Calculated properties

According to r2SCAN + Boltzmann transport with electron-phonon scattering, orthorhombic Al2NiSc (Cmcm) (a < c < b) (remark: this method missed its lab check) has a phonon-limited resistivity at 295 K (along a) of 11.3 μΩ cm, a phonon-limited resistivity at 295 K (along b) of 21.0 μΩ cm, a phonon-limited resistivity at 295 K (along c) of 24.2 μΩ cm, a phonon-limited resistivity at 295 K (from the conductivity's mean over directions) of 16.9 μΩ cm and an electron mean free path at 295 K, as ρλ over the phonon-limited resistivity of 9.34 nm.
According to r2SCAN+rVV10//rev-vdW-DF2, orthorhombic BPd2 (Pnnm) (remark: not checked against measurements; counts from a falsely ferromagnetic state of an element) has a harmonic enthalpy of formation at 298 K of -0.281 eV/atom.
According to HSE06 ΔSCF on r2SCAN+rVV10 geometries, an Al atom (in C2H5Al; bonded to C, and to 2 O of the surface) of the adsorbed product of the step O-H* + O-AlEt2* → (O)2AlEt* + C2H6 (earlier: AlEt3 monomer binds at O-H and loses Et as C2H6) on OH-terminated amorphous SiO2 (4.1 OH nm⁻²) (coverage 0.69 × 10¹⁴ cm⁻²) (remark: not checked against measurements; one small patch, and a learned potential made the glass; the surface is metastable, as it has a lower form; the product may have lower forms) has a core-level Al 2p3/2 binding-energy shift (relative to Al bonded to 3 C in gaseous AlEt3) of 1.71 eV.
At the LAK ΔSCF on r2SCAN geometries level, an O atom (neighbours Ga at 1.83 Å (which has 4 O), Ga at 1.85 Å (4 O), Ga at 2.05 Å (6 O)) in amorphous 1:3:6 indium-gallium-zinc oxide (defect-free quenched configuration #3) (remark: not checked against measurements; a learned potential made the glass) shows a core-level O 1s binding-energy shift (relative to its element's mean in the defect-free film) of 0.45 eV.
At the DFT-HSE06 level, an O vacancy with added 2 H near the interface of amorphous HfO2 on amorphous InGaZnO4 (6.3 Å into the amorphous InGaZnO4 from interface 1) (remark: one site in one model; the glass itself may hold the carrier; the passivant doesn't stay bonded at the defect; a nearby site is lower; a lower state of another sort isn't counted; includes a wider rearrangement of the stack; this method missed its lab check) shows a transition level above valence band of amorphous InGaZnO4 (+4/+2) of 2.48 eV.
At the PBE0-D3(BJ) level, the gas-phase reaction Ga(OMe)3 + H2S → Ga(OMe)2(SH) + MeOH (remark: not checked against measurements) shows a reaction enthalpy at 298 K of -44.5 kJ/mol and a reaction entropy at 298 K and 1 bar of 14 J/(mol K).
According to rev-vdW-DF2, the reaction SiCH3* + H* → CH4* + Si* on Si-terminated TiSi(210) (axes b < c < a) (remark: not checked against measurements) has a reaction energy (each species adsorbed separately) of -0.14 eV.
According to DFT-r2SCAN, an H atom (neighbours Zn at 1.68 Å (which has 4 O), In at 1.74 Å (4 O); nearest O at 2.44 and 2.45 Å) at interstitial H (charge -1; as H on metal; nearest metals Zn at 1.7 Å, In at 1.7 Å, Zn at 2.5 Å, In at 3.1 Å and In at 3.3 Å) in amorphous 5:1:3 indium-gallium-zinc oxide (remark: such values missed their lab check, which had only other elements; a learned potential made the glass; usually not the lowest form at this charge) has a quadrupole coupling C_Q of ²H of 0.096 MHz and a field-gradient asymmetry η of 0.05.